We ran r2SCAN+rVV10 with HSE06 band edges on N vacancy in C2H4CdN8O2 (space group P-1) (site 2i at 0.24 0.89 1.0) and found that its zero-phonon line (ZPL) for hole capture at q = -1 is 3.02 eV, its Franck–Condon shift for hole capture at charge -1 is 0.62 eV, its mean energy of the phonons coupled to hole capture by a centre of charge -1 is 119 meV, its classical NMP hole-capture barrier (initial charge state -1) is 2.31 eV, its emission peak energy for radiative hole capture in charge state -1 is 2.40 eV and its full width at half maximum of the emission band at 300 K for hole capture at charge -1 is 0.65 eV.

We ran r2SCAN+rVV10 with HSE06 band edges on an interstitial H atom in orthorhombic Al1 Ga1 In1 Sb3 (space group Imm2, no. 44) and found that its zero-phonon line (ZPL) for hole capture at q = 0 is 0.75 eV, its Franck–Condon shift for hole capture at charge 0 is 0.31 eV, its mean energy of the phonons coupled to hole capture by a centre of charge 0 is 141 meV and its classical NMP hole-capture barrier (initial charge state 0) is 0.16 eV.